First-principles data

HSE06@PBE run on InGaTe2, free-standing 2D crystal finished: calculated smallest direct gap = 1.997 eV
LAK run on CoNiAl2 in Pm finished: calculated band gap = 0.00 eV
DFT-PBEsol run on hexagonal KLiTe2 in P6_3/mmc finished: volume = 34.0 Å³ per atom
MACE-MPA-0 (machine-learned potential) run on tetragonal Pb2SnHfO6 in P4/mmm finished: elastic constant C44 = 70.69 GPa
DFT-r2SCAN run on Ca2TiSnO6 in P4mm finished: energy of formation = -2.89 eV per atom
DFT (LDA) run on rutile SnO2 in P42/mnm (remark: doubtful) finished: static permittivity = 11.8 [experiment: static permittivity 9 (ceramic)]
revTPSS run on monoclinic Na3BN2 in P2_1/c, ε_biax = -1.6% in the (100) plane finished: mean electron mass = 0.44 electron masses
DFT-r2SCAN run on trigonal Au2BiGaO4 in P-3m1 finished: mean electron mass = 0.46 electron masses
DFT-r2SCAN run on tetragonal Sc3GaAlN5 in I4mm, ε_biax = +1.5% in the (001) plane finished: hole mass (harmonic mean over directions) = 0.346 m_e, energy relative to the unstrained cell = 5.609 meV/atom, mean in-plane stress, positive in tension = 5.680 GPa
DFT-r2SCAN run on Ba2ZrSnO6 in Fm-3m, at 8 GPa finished: enthalpy relative to the P4/mmm structure = -8.25 meV/atom
DFT-r2SCAN run on Li2ScSbS4 in C2/m finished: mean electron mass = 0.87 electron masses
DFT-PBEsol run on monoclinic Zn2HfSnN4 in Pc (remark: doubtful) finished: hole mass (harmonic mean over directions) = 0.480 m_e